Calculations on the Sc-In compound Sc$_{5}$In$_{6}$ (Immm) with DFT (PBEsol) yield a bulk modulus of 65 GPa.
With r2SCAN meta-GGA, we obtain for a (01$\bar{1}$1)-oriented surface of BaZn$_{2}$As$_{2}$ (barium zinc arsenide) (P$\bar{3}$m1) a surface energy of 0.34 J/m².
With r²SCAN+rVV10, we obtain for the (0 0 1) Cu$_{2}$CdSiTe$_{2}$S$_{2}$ surface (Fmm2) a surface energy of 0.48 J/m².
Calculations on Rb$_{2}$LiFeF$_{6}$ (rubidium lithium iron fluoride) (Fm$\bar{3}$m) with r²SCAN+U yield a net magnetic moment of 0.00 μB per atom.
With r2SCAN meta-GGA, we obtain for a (0 1 0)-oriented surface of Mo$_{2}$Be$_{3}$B$_{2}$ (molybdenum beryllium boride) (Cmmm) a surface energy of 1.52 J/m².
Calculations on the (1 0 2) BeAl$_{2}$GeN$_{4}$ surface (I$\bar{4}$2m) with r2SCAN meta-GGA yield a surface energy of 2.44 J/m².
Calculations on a (1 0 3)-oriented surface of Ni-Pd-Al compound NiPdAl$_{2}$ (P4/mmm) (no spin) with r2SCAN meta-GGA yield a surface energy of 1.70 J/m².
With r2SCAN meta-GGA, we obtain for the Ti-Ta-W compound TiTa$_{6}$W$_{5}$ (P2/m) a formation energy of -0.06 eV per atom.
Calculations on a (0 0 1)-oriented surface of Rh$_{16}$W$_{7}$O$_{44}$(ClO$_{4}$) (Fmmm) with r2SCAN meta-GGA yield a surface energy of 1.17 J/m².
With r2SCAN meta-GGA, we obtain for a (1 0 2)-oriented surface of ThPt$_{2}$Ge$_{2}$ (thorium platinum germanide) (P4/nmm) a surface energy of 1.25 J/m².
With r2SCAN meta-GGA, we obtain for a (0 1 2)-oriented surface of Ta-Mo-Co compound Ta$_{3}$MoCo$_{2}$ (Fmm2) (no spin) a surface energy of 3.11 J/m².
Calculations on the (2 0 $\bar{1}$) Bi$_{4}$As$_{3}$S surface (Pm) with r²SCAN+rVV10 yield a surface energy of 0.45 J/m².